Calculated properties

When an isolated slab with 6 metal-atom layers built from bulk P21/c HfO₂ in the (001) orientation (unpassivated slab, 2×1 in-plane supercell, 2 Sm in place of Hf and 1 missing O per 53 Å², dopants in the second cation plane) is calculated with LDA on r2SCAN+rVV10 geometries (remark: not checked against measurements; includes a move of the O vacancy to the surface), the Sm dopant solution energy vs. bixbyite Sm₂O₃ taken in and monoclinic HfO₂ expelled is 0.286 eV per Sm and the doping-induced change in the vacuum level difference (dopant-side surface minus opposite surface) is -1.04 eV.
We ran PBEsol on r2SCAN+rVV10 geometries on a Pca2_1 ZrO₂ (001) slab in vacuum (6 cation layers) (polar c axis, 1×2 cell, 2 OH⁻ on the P+ face and 2 H⁺ on the P− face, 2 Sm_Zr + 1 V_O per 53 Å² cell, Sm in the outermost cation layer of the P− face) (remark: not checked against measurements) and found that its Sm dopant solution energy vs. bixbyite Sm₂O₃ taken in and monoclinic ZrO₂ expelled is -0.498 eV per Sm.